Calculated properties

bare NiAl(110), surface Al atom (bonded to 6 Ni and 4 Al, and to Zn of the adsorbate; level with the adsorbate-free surface's top heavy atom) beside reacted ZnMe2 (split into CH3Zn (on Al and Ni) and CH3 (on Al and Ni)), coverage 1.08 per nm² / r2SCAN ΔSCF on r2SCAN+rVV10 geometries (remark: its lab check passed, but had no case like this; other products may be lower) / E$_{B}$(Al 2p3/2) − E$_{B}$(substrate Al 2p3/2): -0.12 eV / initial-state term of ΔE$_{B}$(Al 2p3/2) relative to the substrate line: 0.09 eV / final-state relaxation term in BE(Al 2p3/2) − BE(substrate Al 2p3/2): -0.21 eV
cubic Sc$_{2}$O$_{3}$, S-on-O substitution / DD-RSH-CAM (remark: the host's gap may be too wide) / E(2+/4+) - E$_{VBM}$: 2.41 eV / E$_{CBM}$ - E(2+/4+): 4.87 eV / E(0/2+) - E$_{VBM}$: 2.85 eV / E$_{CBM}$ - E(0/2+): 4.42 eV
near-interface C_O plus F in an a-Al$_{2}$O$_{3}$/a-InGaZnO$_{4}$ stack, 2.8 Å into the amorphous InGaZnO4 from interface 1 / DFT-r2SCAN (remark: one site in one model; includes a wider rearrangement of the stack; an unsure charge correction; not checked against measurements) / binding energy of F relative to a free F atom (positive if bound), charge state +4 before and after binding: 4.13 eV / dissociation energy for release of a free F atom, E$_{F}$ = E$_{VBM}$ of a-InGaZnO$_{4}$: 4.13 eV / binding energy of F relative to a free F atom (positive if bound), Fermi level at midgap of amorphous InGaZnO$_{4}$: 4.37 eV / binding energy of F relative to a free F atom (positive if bound), Fermi level at the CBM of amorphous InGaZnO$_{4}$: 5.13 eV
C54-TiSi$_{2}$, Re-on-Ti substitution / DFT-PBEsol (remark: not checked against measurements) / P$_{min}$, lowest principal value of the elastic dipole tensor P$_{ij}$ (P > 0 for expansion): -5.2 eV / intermediate eigenvalue of the elastic dipole tensor (positive for lattice expansion): -5.1 eV / largest principal value of the elastic dipole tensor (positive for lattice expansion): -4.4 eV
isolated neutral Si–As atom pair, lowest electronic state found, classical scattering by the repulsive part of the potential, by centre-of-mass energy / scalar-relativistic MP2 (remark: not checked against measurements) / σ$_{m}$ at 100 eV: 3.29 Å² / σ$_{m}$ at 300 eV: 1.89 Å² / σ$_{m}$ at 1000 eV: 0.966 Å² / σ$_{m}$ at 3000 eV: 0.447 Å²
bare (100) face of TiN, C atom (bonded to 2 H, O and C) of intact adsorbed SiMe3(OEt), coverage 0.86 per nm² / r2SCAN on r2SCAN+rVV10 geometries / net Bader charge of the carbon atom in the ground state: 0.52 e
(0001) surface of β-Si$_{3}$N$_{4}$ bearing 6.0 chlorine atoms and 6.0 NH groups per square nanometer, reaction Cl* + SiMe3(NMe2) → NMe2* + SiMe3Cl (SiMe3(NMe2) = (dimethylamino)trimethylsilane), 1.50 nm² cell, gas at 10 Pa / transition-state theory on HSE06-D3(BJ)//r2SCAN+rVV10 (remark: not checked against measurements) / base-10 logarithm of the product desorption rate constant in s⁻¹ at 250 °C: 13.0
an isolated pair of neutral Mn and Co atoms, lowest electronic state found / scalar-relativistic r2SCAN / gap from the lowest to the next electron configuration found with the atoms 0.25 Å apart: 0.13 eV / gap from the lowest to the next electron configuration found with the atoms 0.3 Å apart: 0.17 eV / gap from the lowest to the next electron configuration found with the atoms 0.35 Å apart: 0.68 eV / gap from the lowest to the next electron configuration found with the atoms 0.45 Å apart: 1 eV / gap from the lowest to the next electron configuration found with the atoms 0.5 Å apart: 0.11 eV / gap from the lowest to the next electron configuration found with the atoms 0.6 Å apart: 0.02 eV
single Y atom on suspended graphene with one C vacancy and N substituted at all 3 rim sites / RPBE on r2SCAN+rVV10 geometries (remark: not checked against measurements; the highest hop lies on one face, not in the crossing; leaving the opening costs more) / penetration barrier through the sheet from the landing site: 3.02 eV
rutile GeO2 [P42/mnm], Cl on O's site, with the pure elements as reservoirs / r2SCAN with HSE06 band edges (remark: not converged with the cell's size; not checked against measurements) / defect formation energy at mid-gap: 4.20 eV / favoured charge state with the Fermi energy at the middle of the band gap: 1 e
Ru(0001), with a quarter layer of O in hcp hollows (2×2), Cl atom (in Cl3OW; bonded to W) of reacted WOCl4 (split into Cl3OW (on O and Ru) and Cl (on Ru)), coverage 0.99 per nm² / PBEsol ΔSCF on r2SCAN+rVV10 geometries (remark: not checked against measurements; other products may be lower) / ΔBE(Cl 2p3/2) vs. Cl bonded to W in WOCl$_{4}$(g) (adsorbate-free surface work function Φ added): -2.73 eV
3C-SiC, Zn-on-C substitution, charge +4, Zn relaxed off the site, like an interstitial beside a vacancy / r2SCAN + T-matrix (remark: not checked against measurements; the defect's scattering is probably a little low; a weak resonance can come from the cell's size) / resonant frequency of phonon–defect scattering: 3.4 THz
TiI4 adsorbed on α-cristobalite SiO2(101) with 4.9 single silanols per nm², coverage 0.61 per nm², intact / HSE06-D3//r2SCAN+rVV10 (remark: the same calculation in r2SCAN+rVV10 missed its lab check) / adsorption energy E$_{ads}$ (negative = exothermic): -0.98 eV
amorphous InGaZnO$_{4}$ with a low mass density of 5.53 g cm⁻³, O atom (of a hydroxyl; neighbours Zn at 1.94 Å (which has 4 O), Ga at 2.02 Å (5 O); H at 0.964 Å; 0.96 Å from the defect) at interstitial H (charge -1; as a hydroxyl; nearest metals Zn at 2.4 Å, Zn at 2.4 Å, Ga at 2.5 Å, In at 2.9 Å and Ga at 2.9 Å) / r2SCAN ΔSCF (remark: a learned potential made the glass; metals trap two of the electrons, and in HSE06 such forms are almost never as stable as charge +1; includes a lasting rearrangement of the glass; without the cell's charged background, about 0.2 eV higher per unit of positive charge) / O 1s core-level shift (CLS) from the mean O binding energy in the pristine film: 1.21 eV
gas-phase dissociative ionization e⁻ + RuMeF3 → RuF3⁺ + CH3 + 2 e⁻ / PBE0-D3(BJ)//ωB97X-D3(BJ) (remark: not checked against measurements; a ground state's spin is unsure) / minimum energy thermochemically required for the reaction at 0 K: 12.65 eV
isolated neutral Be–Tc atom pair, lowest electronic state found, spin-unrestricted / scalar-relativistic r2SCAN / spin-squared expectation value ⟨S²⟩ at 1.4 Å: 3.98 / spin-squared expectation value ⟨S²⟩ at 1.5 Å: 3.93 / spin-squared expectation value ⟨S²⟩ at 1.6 Å: 3.91 / spin-squared expectation value ⟨S²⟩ at 1.8 Å: 3.96 / spin-squared expectation value ⟨S²⟩ at 2 Å: 4.12